First-principles data

- CaPt$_{3}$Ga$_{4}$ [P4/mmm]: r²SCAN imaginary dielectric function ε$_{2}$ (interband only) at 3 eV 7.6, imaginary dielectric function ε$_{2}$ (interband only) at 5 eV 5.7
- Y2PtS [R-3m]: r²SCAN imaginary dielectric function ε$_{2}$ (interband only) at 3 eV 4.6, imaginary dielectric function ε$_{2}$ (interband only) at 5 eV 9.7
- Y$_{6}$Ir$_{5}$Zn [Immm]: r²SCAN imaginary dielectric function ε$_{2}$ (interband only) at 3 eV 9.1, imaginary dielectric function ε$_{2}$ (interband only) at 5 eV 12
- Mg$_{2}$Zn$_{3}$Ga$_{2}$ [C2/m]: r²SCAN imaginary dielectric function ε$_{2}$ (interband only) at 3 eV 15, imaginary dielectric function ε$_{2}$ (interband only) at 5 eV 2.7
- Ca$_{2}$Mg$_{5}$As$_{3}$N$_{2}$ [I4/mmm]: r²SCAN imaginary dielectric function ε$_{2}$ (interband only) at 3 eV 3.0, imaginary dielectric function ε$_{2}$ (interband only) at 5 eV 9.5
- SrCaAu2P2 [P-3m1]: r²SCAN imaginary dielectric function ε$_{2}$ (interband only) at 3 eV 13, imaginary dielectric function ε$_{2}$ (interband only) at 5 eV 7.0
- Sc$_{2}$PdPt$_{3}$Si$_{4}$ [P$\bar{4}$m2]: r²SCAN imaginary dielectric function ε$_{2}$ (interband only) at 3 eV 14, imaginary dielectric function ε$_{2}$ (interband only) at 5 eV 6.7
- CaLaSn$_{4}$ [Cmcm]: r²SCAN imaginary dielectric function ε$_{2}$ (interband only) at 0.5 eV 70, imaginary dielectric function ε$_{2}$ (interband only) at 0.75 eV 56, imaginary dielectric function ε$_{2}$ (interband only) at 1 eV 42, imaginary dielectric function ε$_{2}$ (interband only) at 1.25 eV 39, imaginary dielectric function ε$_{2}$ (interband only) at 1.5 eV 32, imaginary dielectric function ε$_{2}$ (interband only) at 2 eV 25
- Ag3Au2Zn8 [R-3m]: r²SCAN imaginary dielectric function ε$_{2}$ (interband only) at 0.5 eV 84, imaginary dielectric function ε$_{2}$ (interband only) at 0.75 eV 51, imaginary dielectric function ε$_{2}$ (interband only) at 1 eV 39, imaginary dielectric function ε$_{2}$ (interband only) at 1.25 eV 33, imaginary dielectric function ε$_{2}$ (interband only) at 1.5 eV 39, imaginary dielectric function ε$_{2}$ (interband only) at 2 eV 24
- La$_{2}$Ag [I4/mmm]: r²SCAN imaginary dielectric function ε$_{2}$ (interband only) at 3 eV 8.3, imaginary dielectric function ε$_{2}$ (interband only) at 5 eV 4.1
- Ni$_{8}$Ir [I4/mmm]: r²SCAN imaginary dielectric function ε$_{2}$ (interband only) at 0.5 eV 126, imaginary dielectric function ε$_{2}$ (interband only) at 0.75 eV 61, imaginary dielectric function ε$_{2}$ (interband only) at 1 eV 43, imaginary dielectric function ε$_{2}$ (interband only) at 1.25 eV 43, imaginary dielectric function ε$_{2}$ (interband only) at 1.5 eV 34, imaginary dielectric function ε$_{2}$ (interband only) at 2 eV 24
- Ba$_{3}$Au$_{4}$Al$_{2}$ [C2/m]: r²SCAN imaginary dielectric function ε$_{2}$ (interband only) at 0.5 eV 69, imaginary dielectric function ε$_{2}$ (interband only) at 0.75 eV 50, imaginary dielectric function ε$_{2}$ (interband only) at 1 eV 31, imaginary dielectric function ε$_{2}$ (interband only) at 1.25 eV 23, imaginary dielectric function ε$_{2}$ (interband only) at 1.5 eV 18, imaginary dielectric function ε$_{2}$ (interband only) at 2 eV 11